Computed values

When an O atom (bonded to 1 In and 3 Zn; 3.79 Å from the defect) at an O vacancy holding one H (charge +1; as H on metal; the missing O was bonded to 1 In and 3 Zn; nearest metals Zn at 1.8 Å, Zn at 2.0 Å, In at 2.2 Å, Zn at 2.6 Å and Ga at 3.3 Å) in amorphous InGaZnO4 is calculated with HSE06 on r2SCAN geometries (remark: such values missed their lab check; a learned potential made the glass; the sign means little, as η is near 1), the oxygen-17 quadrupolar coupling C_Q is -2.42 MHz.